Calculated properties

When C5H8N4O4 (space group Cc) (at 6 GPa) is calculated with MGGAC, the calculated band gap is 3.87 eV.
When trigonal Ba2PbBr3I3 (space group #143) is calculated with HSE06 hybrid DFT, the density is 5.611 g/cm³, the mean distance to the nearest neighbour is 3.282 Å, the lattice constant a is 8.613 Å and the lattice constant c is 10.16 Å.
We ran evGW0@r2SCAN on SrSnTi2O6 (space group R3) (on the lattice of SrSnHf2O6) and found that its calculated band gap is 3.68 eV.
When triclinic C5H9NO6S (space group #2) (+1.5% uniaxial strain along [001]) is calculated with r2SCAN+D3(BJ), the calculated band gap is 3.47 eV.